{"compound": "Zn₃SSe₂", "space_group": "P3m1", "method": "PBEsol", "static k value": 10}
{"compound": "FeTaO2Se2", "space_group": "P2/m", "system": "+0.75% uniaxial strain along [001]", "method": "PBEsol", "mean density of states in a window of roughly ±0.4 eV centred on EF [states/eV per atom]": 0.521, "maximum local spin moment [Bohr magnetons]": 3.079, "strain energy per atom [meV/atom]": 0.211, "applied uniaxial stress (σ > 0 for tension) [GPa]": 0.614}